Computed values

Within optB88-vdW, PtRhCu2 (space group Cmmm, #65) is found to have a computed bandgap of 0.00 eV.
In the lab, unstrained Ni2B (I4/mcm) shows a band gap of 0 eV (metallic, no gap). Ni2B (space group I4/mcm) (+2% biaxial strain in the (001) plane, other dimensions held) was studied in optB88-vdW, where its computed bandgap equals 0.00 eV.